Calculated properties

## YZnPb (P6_3/mmc), -2.25% biaxial strain in the (11-20) plane, other dimensions held
r²SCAN results
electronic density of states near the Fermi level (within about 0.4 eV): 0.165 states/eV per atom
total energy per atom referenced to zero strain: 12.24 meV/atom
average in-plane stress (tensile positive): -3.798 GPa

## Cu2CdSnTe4 (Aem2)
EV93 results
electronic density of states near the Fermi level (within about 0.4 eV): 0.319 states/eV per atom